{"formula": "monoclinic YLuTaNbO₈", "sg": "P2, monoclinic", "xc": "PBEsol", "harmonic mean of the directional hole effective masses [m_0]": 1.734}
{"formula": "tetragonal YSc₂AlN₄", "sg": "I4/mmm, tetragonal", "xc": "r2SCAN", "average volume per atom [Å3/atom]": 12}
{"formula": "tetragonal Ba₂SrTi₃O₉", "sg": "P4mm, tetragonal", "case": "+1.5% biaxial strain parallel to (100), zero out-of-plane strain", "xc": "PBE", "average electron effective mass [m_0]": 0.67}
{"formula": "orthorhombic ordered In₀.₂₅Ga₀.₇₅As", "sg": "Amm2, orthorhombic", "xc": "PBEsol", "remark": "without LO-TO splitting", "highest optical phonon frequency at Γ [cm⁻¹]": 253}
{"formula": "MnCuAl4", "sg": "I422", "xc": "SevenNet-0 (machine-learned potential)", "elastic stiffness constant C44 [GPa]": 20.23}
{"formula": "tetragonal HfTa₂O₆", "sg": "I4/mmm, tetragonal", "xc": "r2SCAN", "D(E) averaged from about 0.2 eV below to about 0.2 eV above EF [states/eV per atom]": 0.965}
{"formula": "tetragonal Na₂TaBiO₆", "sg": "P4/mmm, tetragonal", "case": "+1% [100] uniaxial strain", "xc": "MACE-MPA-0 (machine-learned potential)", "average volume per atom [Å3/atom]": 14}
{"formula": "trigonal ScInAlN₃", "sg": "P3m1, trigonal", "case": "-2.25% biaxial strain parallel to (101̄0)", "xc": "LDA", "average volume per atom [Å3/atom]": 10}
{"formula": "cubic NiPbC", "sg": "F4̄3m, cubic", "xc": "MACE-MPA-0 (machine-learned potential)", "formation energy from the elements [eV per atom]": 1.5}
{"formula": "rhombohedral InAlO₃", "sg": "R3c, rhombohedral", "xc": "PBEsol", "average electron effective mass [m_0]": 0.27}
{"formula": "rhombohedral ordered Ge₀.₇₅Si₀.₂₅", "sg": "R3m, rhombohedral", "xc": "PET-OMat-S (machine-learned potential)", "average volume per atom [Å3/atom]": 23}
{"formula": "monoclinic Sb₆SeTe₈", "sg": "Cm, monoclinic", "xc": "PBE+D3(BJ)", "formation energy from the elements [eV per atom]": -0.1}